compound & functional & remark & result \\
\hline
GaAs/In$_{0.0625}$Al$_{0.1875}$Ga$_{0.75}$As$_{0.5}$P$_{0.5}$ on a (001) GaAs substrate & HSE06+SOC & - & electron barrier from the first layer into the second 0.284 eV; hole barrier from the first layer into the second 0.270 eV; theoretical first layer's gap 1.30 eV; theoretical second layer's gap 1.86 eV \\
Al$_{0.5625}$In$_{0.4375}$As/Ga$_{0.5}$In$_{0.5}$As on a (001) InP substrate & HSE06+SOC & - & electron barrier from the first layer into the second -0.584 eV; hole barrier from the first layer into the second -0.292 eV; theoretical first layer's gap 1.53 eV; theoretical second layer's gap 0.652 eV \\
Cd$_{0.4375}$Zn$_{0.5625}$Se/Zn$_{0.6875}$Cd$_{0.3125}$S$_{0.3125}$Se$_{0.6875}$ on a (001) Zn$_{0.625}$Cd$_{0.375}$Se substrate & HSE06+SOC & - & electron barrier from the first layer into the second 0.132 eV; hole barrier from the first layer into the second 0.0759 eV; theoretical first layer's gap 1.80 eV; theoretical second layer's gap 2.01 eV \\
CaHfO$_3$/KTaO$_3$ on a (001) KTaO$_3$ substrate & a dielectric-dependent hybrid+SOC & this method failed a lab check: barrier for electrons & electron barrier from the first layer into the second -2.66 eV \\
Ge$_{0.375}$Si$_{0.625}$/Sn$_{0.09375}$Si$_{0.90625}$ on a (001) Si$_{0.875}$Sn$_{0.125}$ substrate & HSE06+SOC & - & electron barrier from the first layer into the second -0.127 eV; hole barrier from the first layer into the second 0.0539 eV; theoretical first layer's gap 0.847 eV; theoretical second layer's gap 0.774 eV \\
Zn$_{0.875}$Mg$_{0.125}$O/Zn$_{0.9375}$Cd$_{0.0625}$O on a (0001) GaN substrate & HSE06+SOC & - & electron barrier from the first layer into the second -0.334 eV; theoretical first layer's gap 2.73 eV; theoretical second layer's gap 2.26 eV \\
GaAs/Al0.75Ga0.25As on AlAs(001) & HSE06+SOC & - & electron barrier from the first layer into the second 0.251 eV; hole barrier from the first layer into the second 0.448 eV; theoretical first layer's gap 1.27 eV; theoretical second layer's gap 1.97 eV \\
In0.5Al0.5Sb/GaSb on Al0.25Ga0.75Sb(001) & HSE06+SOC & - & electron barrier from the first layer into the second -0.425 eV; hole barrier from the first layer into the second -0.104 eV; theoretical first layer's gap 1.09 eV; theoretical second layer's gap 0.560 eV \\
β-In0.5Al1.5O3/β-AlGa0.75In0.25O3 on a (001) β-AlGa0.75In0.25O3 substrate & a dielectric-dependent hybrid+SOC & - & electron barrier from the first layer into the second -0.236 eV; theoretical first layer's gap 6.13 eV; theoretical second layer's gap 5.75 eV \\
Ga$_{0.125}$In$_{0.875}$As/InP$_{0.25}$As$_{0.75}$ on a (001) GaSb substrate & HSE06+SOC & - & electron barrier from the first layer into the second 0.125 eV; hole barrier from the first layer into the second 0.0917 eV; theoretical first layer's gap 0.218 eV; theoretical second layer's gap 0.435 eV \\
InAs/Al$_{0.5625}$Ga$_{0.4375}$As$_{0.3125}$Sb$_{0.6875}$ on a (001) InAs substrate & HSE06+SOC & - & electron barrier from the first layer into the second 1.07 eV; hole barrier from the first layer into the second -0.273 eV; theoretical first layer's gap 0.300 eV; theoretical second layer's gap 1.09 eV \\
β-Ga1.75In0.25O3/β-Al0.25In0.5Ga1.25O3 on a (−201) β-Ga1.75In0.25O3 substrate & a dielectric-dependent hybrid+SOC & - & electron barrier from the first layer into the second 0.0874 eV; theoretical first layer's gap 4.76 eV; theoretical second layer's gap 4.63 eV \\